With rev-vdW-DF2, we obtain for hexagonal Ga₂PBr in P6̄m2, hexagonal a formation energy of -0.28 eV per atom.